Simulation summary

r2SCAN+rVV10 gives triclinic C12H9BrN2O2S (space group P-1, #2) a NN H–N separation of 1.01 Å, a NN C–H separation of 1.08 Å, a smallest carbon–carbon separation d_min of 1.38 Å, a NN C–N separation of 1.38 Å, a NN O–S separation of 1.44 Å and a NN C–Br separation of 1.90 Å.
r2SCAN+rVV10 predicts that tetragonal FeRb4S4 (space group P42/nmc, #137) has a saturation magnetization of 0.17 T.
r2SCAN meta-GGA gives orthorhombic Si11Y8 (space group Imm2, #44) an average net Bader charge per Y atom of 1.54 e and an average net Bader charge per Si atom of -1.12 e.
r2SCAN meta-GGA gives orthorhombic Ba3In5 (space group Cmcm, #63) a smallest indium–indium separation d_min of 3.04 Å and a NN Ba–In separation of 3.55 Å.
r2SCAN meta-GGA gives tetragonal GaSnY (space group I41md, #109) a mass per unit volume of 6.34 g cm⁻³.
r2SCAN meta-GGA predicts that orthorhombic Cr2Ge5Zr4 (space group Ibam, #72) has a density of states at the Fermi energy of 0.49 per eV per atom.
r2SCAN meta-GGA predicts that tetragonal AgLa5Si2 (space group I4/mcm, #140) has a d ln M/d ln V of 6.66 and a bulk modulus −V(∂P/∂V) of 41.2 GPa.
r2SCAN+rVV10 predicts that tetragonal AgSSeSn (space group P4mm, #99) has a density of states at the Fermi energy of 0.30 per eV per atom.
r2SCAN+U+rVV10 gives triclinic CaCo2Mn4O12 (space group P1, #1) a mean-field transition temperature T_MF of 39 K and a paramagnetic Curie temperature θ_p of 39 K.
r2SCAN meta-GGA predicts that monoclinic AlPt3Si5 (space group C2/c, #15) has a single-crystal elastic constant C46 of -0.1 GPa.
r2SCAN+rVV10 predicts that orthorhombic BaCuLaS3 (space group Pnma, #62) has a m*_h,b of 0.78 mₑ, a c-axis hole mass m_h,c of 13 mₑ and a m*_h,a of 25 mₑ.
r2SCAN meta-GGA gives cubic La12Ru6Sn (space group Im-3, #204) a NN La–Ru separation of 2.63 Å and a NN La–Sn separation of 3.79 Å.